formula & space group & system & functional & result \\
\hline
MgO & Fm-3m & Li on Mg's site next to N on O's site, charge 0, spin 1, about C2v symmetry & r2SCAN on HSE06 geometries & spin population summed over all Li atoms 0.01 electrons; spin population summed over all Mg atoms 0.04 electrons; spin population summed over all N atoms 1.50 electrons; spin population summed over all O atoms 0.44 electrons \\
low quartz (SiO$_{2}$) & - & interstitial Li complexed with a Sn dopant on a Si site, charge 0, spin 1/2, about C1 symmetry & PBEsol on HSE06 geometries & spin population summed over all Li atoms 0.00 electrons; spin population summed over all O atoms 0.55 electrons; spin population summed over all Si atoms 0.02 electrons; spin population summed over all Sn atoms 0.43 electrons \\
diamond cubic Si & - & interstitial Li complexed with a vacancy, charge +1, spin 1, about C3v symmetry & DD-PBE0 on HSE06 geometries & spin population summed over all Li atoms 0.27 electrons; spin population summed over all Si atoms 1.73 electrons \\